Simulation summary

| crystal | symmetry | case | functional | cubic forces at classical thermal displacements percent of harmonic | four phonon percent of heat carrying phonons scattering | tunnelling percent of conductivity |
|---|---|---|---|---|---|---|
| BaCuO2 | Cmcm | T/K = 600 | r2SCAN meta-GGA | 27 | 24 | 17 |
| KLi4NbO5 | P-1 | T/K = 600 | r2SCAN meta-GGA | 25 | 20 | 49 |